Computed values

Crystal	Symmetry	Case	Method	Remark	Log10 of the solubility in Cl atoms per host atom (100 °C)	Log10 of the solubility in Cl atoms per host atom (400 °C)	Log10 of the solubility in Cl atoms per host atom (800 °C)
Ni	Fm-3m	one chlorine atom captured by a single vacancy, ferromagnetic host with equilibrated vacancies, in 1 bar HCl + 1 bar H2, compound phases excluded	r²SCAN on rescaled RPBE geometries	not checked against measurements; this functional tends to overestimate metals' moments	-48.7	-28.4	-18.9
Mo	Im-3m	Cl_i center, Cl2 partial pressure of 1 bar, provided no compound precipitates	r²SCAN+rVV10 on rescaled r²SCAN geometries	not checked against measurements	-87.0	-50.1	-33.0